Calculated properties

crystal  symmetry  theory  EC − EF at the n-type doping limit [eV]  p-type doping limit relative to the valence band maximum [eV]
SrSiN2  #14  the study of doping limits (r2SCAN, against HSE06's band edges)  0.44  0.12
Hf2ZrN4  Cmcm  the study of doping limits (r2SCAN, against HSE06's band edges)  -1.486  0.37
CuCd2InS4  I-42m  the study of doping limits (r2SCAN+rVV10, against HSE06's band edges)  0.14  0.53
wurtzite-derived Mg2PN3  -  the study of doping limits (r2SCAN, against HSE06's band edges)  1.31  -0.01